Calculated properties

| compound | space group | case | method | calculated energy band gap [eV] |
|---|---|---|---|---|
| InAl5(1 1 0) surface | P4/mmm | t_film = 6.3 Å | HSE03 | 0.00 |